DFT results

gaseous GaMe2(NH2) (name: amidodimethylgallium) was studied in ωB97M-V//ωB97X-D3(BJ), where its N 2p share of the orbital emptied by vertical ionization equals 91 %, its Ga 4p share of the orbital emptied by vertical ionization equals 7 % and its root-mean-square radius of the orbital emptied by vertical ionization equals 1.2 Å.